Task: estimate the GGA-PBEsol result for InIrRhTi (I4̄m2) (+1% isotropic strain within the (001) plane).
Answer: DOS within ~0.2 eV of EF 0.305 states/eV per atom, ⟨vF⟩ 5.993 10⁵ m/s, total energy per atom referenced to zero strain 2.367 meV per atom and avg. in-plane stress (+ = tension) 2.615 GPa

Task: estimate the HSE result for Au₅Cu (P4/mmm).
Answer: frequency of the lowest Γ-point optical mode (negative values denote imaginary frequencies) 37.21 1/cm

Task: estimate the optB86b-vdW+U result for Pb6SiO8 (F-43m).
Answer: mh* (harmonic average over directions) 2.154 m₀

Q: What does GGA-PBEsol give for KHSe (Ama2)?
A: The E_f is -0.64 eV/atom.
Experimentally, KHSe (R-3m) has a formation enthalpy of -35.9 kcal/mol (298 K).

Q: What does r²SCAN give for ScZrLiZn (P4mm)?
A: The mean atomic volume is 19.3 Å3/atom.

Task: estimate the GGA-PBEsol result for scheelite yttrium orthoniobate.
Answer: E_f -3.30 eV/atom

Task: estimate the r²SCAN result for Hf₂N₂O (I4/mmm).
Answer: stiffness matrix element C33 287.9 GPa, stiffness matrix element C44 22.54 GPa, ν_VRH 0.378, longitudinal sound speed in the polycrystalline material 5.499 km/s, S-wave velocity of the polycrystalline material 2.435 km/s and Debye temperature from elastic constants 317.3 K

Task: estimate the HSE result for Ir₅Re (Cmmm).
Answer: Debye temperature from elastic constants 459.2 K

Task: estimate the HSE06+D3(BJ) result for HfZrSnS6 (R3).
Answer: calculated Eg (direct) 1.862 eV and mh* (harmonic average over directions) 0.616 m₀

Q: What does r²SCAN give for CGe₈Sn (R3m)?
A: The mean atomic volume is 21.8 Å3/atom.

Q: What does GGA-PBEsol give for NbW (Cmme)?
A: The calculated electronic band gap is 0.00 eV.

Q: What does GGA-PBEsol give for AlGeP (P3m1)?
A: The B0 is 80 GPa.

Task: estimate the r²SCAN result for L12 Ir₃Ta.
Answer: total EPC strength λ 0.206 and electronic mean free path ℓ at 300 K 21.52 nm

Q: What does PET-OMat-S (machine-learned potential) give for zinc-blende aluminium arsenide (-1.5% isotropic strain within the (001) plane)?
A: The total energy per atom referenced to zero strain is 3.729 meV per atom and the avg. in-plane stress (+ = tension) is -1.695 GPa.

Task: estimate the CAM-B3LYP result for AgAlSc₄Se₈ (P4̄2m).
Answer: mean atomic volume 30.3 Å3/atom

Q: What does PET-OMAD-S (machine-learned potential) give for Ca2MgPd2 (Immm) (+2.4% biaxial strain in the (001) plane) (remark: without LO-TO splitting)?
A: The maximum zone-center phonon frequency (no LO-TO splitting) is 257 1/cm.

Q: What does Stillinger-Weber (force field) give for CdSSeZn (Cm) (biaxially strained by +1% in the (001) plane, cell otherwise fixed)?
A: The total energy per atom referenced to zero strain is 2.327 meV per atom and the avg. in-plane stress (+ = tension) is 1.546 GPa.

Q: What does HSE give for AlCuZn₂ (Pmm2)?
A: The frequency of the lowest Γ-point optical mode (negative values denote imaginary frequencies) is 94.35 1/cm.

Q: What does HSEsol give for CaF₄Tl₂ (I4/mmm)?
A: The frequency of the lowest Γ-point optical mode (negative values denote imaginary frequencies) is -48.49 1/cm.

Task: estimate the rVV10 result for CCl₆Ga₄O (R3m).
Answer: frequency of the lowest Γ-point optical mode (negative values denote imaginary frequencies) -57.25 1/cm

Task: estimate the GGA-PBEsol result for As₂NaO₇Y (C2) (-2% strain applied along the [100] axis).
Answer: mean atomic volume 14.3 Å3/atom

Q: What does B3PW91 give for Al₃AsInSb₃ (R3m)?
A: The calculated Eg (direct) is 1.373 eV.

Q: What does SG4 give for GaAl4N2As3 (I-4m2)?
A: The mean atomic volume is 16.7 Å3/atom.

Q: What does PBEsol+SOC give for CoCuNi₂ (P4/mmm)?
A: The DOS within ~0.4 eV of EF is 1.381 states/eV per atom, the maximum local spin moment is 1.725 μB and the maximum absolute site-resolved orbital moment m_orb is 0.142 μB.